First-principles data

formula & symmetry & case & method & remark & indium-115 isotropic HFC constant [MHz] & axial hyperfine parameter b for indium-115 (with A∥ = a + 2b) [MHz] \\
\hline
bixbyite In2O3 & Ia-3 & Zn on In's site next to Zn on In's site, charge -1, spin 1/2, on the In site with 6 O at a mean 2.18 Å and the In site with 6 O at a mean 2.19 Å, about C1 symmetry, nucleus: In with 6 O at 2.13 to 2.25 Å, 2.25 Å from the atom with the most spin & r²SCAN on HSE06 geometries & this charge is never the stable one; the isotropic part lacks core polarization & -94.9 & -0.38 \\